First-principles data

We ran HSE06 on the W_Hf–La_Zr center in ordered Hf0.5Zr0.5O2 [Pc, monoclinic] (polar orthorhombic phase, Hf and Zr in alternate (001) planes, charge 0, spin 1/2, about C1 symmetry, nucleus: Zr with 7 O at 2.03 to 2.26 Å, 3.48 Å from the atom with the most spin) (remark: hardly checked against measurements for such a metal; the isotropic part is numerically unsure by about 3 MHz; the isotropic part lacks core polarization) and found that its ⁹¹Zr hyperfine interaction tensor eigenvalue closest to zero is -8.11 MHz, its ⁹¹Zr principal hyperfine coupling constant of intermediate magnitude is -8.87 MHz and its largest-magnitude principal value of the ⁹¹Zr hyperfine tensor is -9.77 MHz.